First-principles data

crystal & symmetry & case & theory & remark & result & measured \\
\hline
GaAl5SbAs5 & Pm, No. 6 & - & mBJ & - & m_e* 0.18 mₑ & - \\
LiPt6Cd & P4/mmm & Ag substituting for Cd, 1 in 4 & GGA-PBEsol & - & substitution energy E_sub 0.82 eV & - \\
thallium(I) oxide & - & 2D sheet & r²SCANh+D4 & - & CBM depth below vacuum 3.55 eV & - \\
CoNiCu & I4mm & neutral Ni-on-Co antisite, 27-atom cell & GGA-PBEsol & - & N(E) within ~0.4 eV of E_F 1.002 states/eV per atom; spin polarization ratio near the Fermi energy -61.17 %; total spin magnetic moment of the cell 18.33 μB; largest local magnetic moment (spin contribution) 1.698 μB & - \\
CaGeSi(11-20) surface & R3m, No. 160 & film thickness 5.9 Å & GGA-PBE & - & work function φ 3.57 eV & - \\
HfSnS4 & Imma, No. 74 & - & PET-OMAD-S (machine-learned potential) & without LO-TO splitting & highest phonon wavenumber at q = 0 (without LO–TO splitting) 328 1/cm & - \\
Li4PH & C2/c, No. 15 & C-on-P substitution (C_P), substituted fraction x = 1/4 & LDA & - & total spin magnetic moment of the cell 1 μB; largest local magnetic moment (spin contribution) 0.427 μB & - \\
CuSn3O4 & P4mm, No. 99 & - & rev-vdW-DF2 & - & N(E) within ~0.4 eV of E_F 0.202 states/eV per atom & - \\
Pb5S3Se2(010) surface & Immm, No. 71 & film thickness 9.2 Å & r²SCAN & - & mean nearest-neighbor separation 2.925 angstrom; film thickness measured between the outermost atomic centers 6.031 angstrom; shortest interatomic contact 2.871 angstrom & - \\
YBa2Cu3O7 & Pmmm, No. 47 & In-on-Cu substitution (In_Cu) (5-fold site), doped with 8.33% indium & r²SCAN & - & cell parameter a 3.832 angstrom; b-axis lattice constant 3.907 angstrom; c lattice constant 11.70 angstrom; ⟨d_NN⟩ (dopant site, 5-fold coordination) 2.076 angstrom; relative change in volume per atom 1.947 % & - \\
platinum ditelluride & - & Ta-on-Pt substitution (Ta_Pt) in a sheet, substituted fraction x = 1/12 & SevenNet-l3i5 (machine-learned potential) & - & substitution energy E_sub 0.06 eV & - \\
Bi2O2Se & I4/mmm & (101) surface, 3.7 Å film & PBE+D3(BJ) & - & valence band maximum below the vacuum level 4.95 eV & Bi2O2Se (I4/mmm): ionisation energy = 5.1 eV (n-type, valence band level) \\
Ga2Al3(010) surface & Immm, No. 71 & film thickness 10.3 Å & rSCAN & - & N(E) within ~0.2 eV of E_F 0.429 states/eV per atom & - \\
BiSbSeTe2 & - & neutral Te vacancy (next to 2 Bi and 1 Sb) in a sheet, 20-atom cell, from the pure elements & r²SCAN+D3(BJ) & doubtful: it includes the strain energy of another functional's geometry & formation energy 1.50 eV & - \\
TiCoSi & Pnma & (001) surface, 3.4 Å film & rev-vdW-DF2 & - & work function φ 3.92 eV & - \\
CoPdGe2(100) surface & Pmn2_1, No. 31 & film thickness 8.5 Å & GGA-PBEsol & - & N(E) within ~0.2 eV of E_F 0.616 states/eV per atom & - \\
TiTaCoAl3(010) surface & Amm2, No. 38 & film thickness 5.6 Å & LDA & - & net spin moment 0.00 μB/atom & - \\
Cu2NCl & C2, No. 5 & - & GGA-PBEsol & - & mean atomic volume 16.0 A^3/atom & - \\
C15 KBi2 & - & neutral K-on-Bi antisite defect (K_Bi), 24-atom supercell & GGA-PBEsol & doubtful: the k-mesh, or the interpolation on it, may be too coarse & N(E) within ~0.4 eV of E_F 0.277 states/eV per atom & - \\
ZrTiNbN3(010) surface & Imm2, No. 44 & film thickness 4.4 Å & rev-vdW-DF2 & - & N(E) within ~0.2 eV of E_F 0.491 states/eV per atom & - \\
In4GaP4As(010) surface & Cm, No. 8 & film thickness 4.1 Å & PBE+D3(BJ) & - & CBM depth below vacuum 3.45 eV & - \\
FePdSi2 & P21 & (100) surface, 13.9 Å film & RPBE & doubtful & work function φ 4.34 eV & - \\
CoTi & - & (110) film, about 8 Å thick & PW91 & - & N(E) within ~0.2 eV of E_F 0.852 states/eV per atom & - \\
Ir3Te4Se4 & P-1, No. 2 & P-on-Se substitution (P_Se) (3-fold site), substituted fraction x = 1/12 & GGA-PBEsol & - & N(E) within ~0.4 eV of E_F 0.359 states/eV per atom & - \\
HfGeSi4N8 & Pm, No. 6 & - & GGA-PBE & doubtful & direction-averaged hole mass m_h (harmonic mean) 1.457 mₑ & - \\
CsCl-type LiPb(110) surface & - & film thickness 12.4 Å & r²SCAN+D3(BJ) & doubtful: it includes the strain energy of another functional's geometry & surface energy per unit area 0.63 J/m2 & - \\
Cu2InAlO4 & C2/m & (010) surface, 7.7 Å film & WC & - & calculated direct gap E_g,dir 0.291 eV & - \\
titanium diantimonide & I4/mcm, No. 140 & neutral Sb vacancy (V_Sb), 24-site supercell, μ_Ti at the Ti-rich limit & GGA-PBEsol & - & formation energy 1.85 eV & - \\
HfZrSeS3 & - & 2D sheet & GGA-PBEsol & - & ΔH_f -1.52 eV atom⁻¹ & - \\
ferroelectric LiNbO3 & R3c & - & MACE-MPA-0+D3(BJ) (machine-learned potential) & - & compression modulus 103 GPa & bulk modulus = 117.38 GPa (trigonal, single crystal, 298 K, Hill average of single-crystal constants, adiabatic, ultrasonic pulse) \\
galena (lead sulfide) & Fm-3m, No. 225 & (001) surface plane, film thickness 18.0 Å & GGA-PBEsol & - & surface energy per unit area 0.25 J/m2 & - \\
cupric oxide & - & film, in (101) orientation,, roughly 8 angstroms thick & AM05 & - & work function φ 5.36 eV & - \\